Calculated properties

When SnSi3 (space group P3m1) is calculated with PBE0, the calculated widest DOS gap near the Fermi level E_F is 1.479 eV and the calculated HOMO-LUMO energy gap ΔE_HL is 1.479 eV.

When an atomically thin sheet of MoWTe4 (space group Pmn2_1) (1-layer slab) is calculated with optB88-vdW (remark: doubtful: the result may have an error that comes from the set-up or the analysis), the work function is 4.56 eV.

We ran PBE on the (11-20) wurtzite AlN surface (space group P6_3mc) (film thickness 6.3 Å) and found that its electron affinity (EA) is 3.07 eV. Measurements on AlN (wurtzite, P63mc) find an electron affinity of 1.9 eV (298 K).

When the (11-20) WP surface (space group P-6m2) (film thickness 6.4 Å) is calculated with PBEsol, the surface energy γ is 2.58 J/m^2.